Within HSE06, Au3 Ti1 (Pm-3m) is found to have a magnetization M of 0.58 μB/atom.
S7 Te1 V1 W3 (P3m1) (AFM, alternating (0001) planes) was studied in rev-vdW-DF2, where its magnetization M equals 0.00 μB/atom.
Fe1 Ir2 Mo1 (Pmmm) (lattice fixed to that of CrFeIr$_{2}$) was studied in AM05, where its magnetization M equals 0.50 μB/atom.
Fe1 Mn1 Pt1 Ti1 (F-43m) (+2.25% (001) biaxial strain) was studied in rVV10, where its magnetization M equals 1.25 μB/atom.
F6 In1 Mo1 Na1 (P312) was studied in r²SCAN (remark: doubtful: the cell isn't fully relaxed), where its magnetization M equals 0.22 μB/atom.
Ba2 La1 O6 Ru1 (R-3) (-1.6% [1-100] uniaxial strain) was studied in PBEsol, where its magnetization M equals 0.30 μB/atom.
F6 Ni1 Ru1 (P312) (-3% [1-100] uniaxial strain) was studied in r²SCAN, where its magnetization M equals 0.50 μB/atom.
Co2 Fe1 Ni1 (I-4m2) (+0.8% (001) biaxial strain) was studied in r²SCAN, where its magnetization M equals 1.75 μB/atom.